{"compound": "tetragonal In₂LiAsTe₂", "space_group": "I4̄m2", "method": "r²SCAN+D4", "remark": "doubtful", "average high-frequency dielectric constant": 8.020, "orientationally averaged refractive index in the long-wavelength limit": 2.832}
{"compound": "Ti5Rh4Al", "space_group": "P4/mmm", "method": "DFT-PBEsol", "N(E) within ~0.2 eV of EF [states/eV per atom]": 1.154}